Simulation summary

| Compound | Symmetry | System | Method | Result |
|---|---|---|---|---|
| BaO4Y2 | Cmcm, orthorhombic | Cl on the O site (Cl_O) (next to 2 Y), on 1 of 16 sublattice sites | PBEsol | substitution energy 3.03 eV |
| Mo3Ta(101) surface | P4/nmm, tetragonal | d_slab = 9.2 Å | r2SCAN | mean nearest-neighbour distance 2.638 Å; slab thickness between the outermost nuclei 8.527 Å; min. internuclear distance 2.500 Å |
| Y6Ga2Se9S3 | P1 | - | HSE06 | formation energy -1.83 eV/atom |
| Mo2Ti(110) surface | I4/mmm, tetragonal | d_slab = 4.4 Å | HSE06 | work function 4.51 eV |
| BiSb3Se4Te2 | P1, triclinic | Sn on the Sb site (Sn_Sb) (site 2 of 3), on 1 of 9 sublattice sites | LDA | computed largest spacing between adjacent energy levels near the Fermi level 0.321 eV; computed HOMO-LUMO gap 0.000 eV |
| La2MgY | C2/m, monoclinic | neutral Mg on the Y site (Mg_Y), 32-atom supercell | r2SCAN+SOC | average DOS within approximately ±0.4 eV of the Fermi level 1.181 states/eV per atom |
| PdTa3(100) surface | Cmmm, orthorhombic | d_slab = 5.2 Å | PBEsol | surface formation energy 2.81 J/m^2 |
| AsPRh2Ti2 | P-4m2, tetragonal | - | r2SCAN | average volume per atom 16.2 Å³ per atom |